First-principles data

r2SCAN gives Y$_{2}$MgGe$_{2}$(301) surface [P4/mbm, tetragonal] a work function of 3.6 eV.
r2SCAN predicts that ordered Ni$_{3}$Sn$_{0.5}$Si$_{0.5}$(112) surface [P4/mmm, tetragonal] has a work function of 4.8 eV.